Calculated properties

Bi$_{2}$Se$_{2}$ICl in P3m1
functional: r2SCAN+rVV10
calculated least direct gap: 1.38 eV
calculated band gap with spin-orbit coupling: 0.58 eV

Ca$_{2}$BiF in P4/nmm
functional: hybrid DFT (HSE06)
calculated least direct gap: 1.70 eV
calculated band gap with spin-orbit coupling: 0.93 eV
calculated least direct gap with spin-orbit coupling: 1.11 eV

C$_{13}$H$_{9}$N$_{3}$O in Cc
functional: r2SCAN+rVV10
calculated least direct gap: 1.76 eV

C$_{5}$H$_{10}$N$_{3}$O$_{4}$P in P$\bar{1}$
functional: hybrid DFT (HSE06)
calculated least direct gap: 4.32 eV
calculated band gap with spin-orbit coupling: 4.24 eV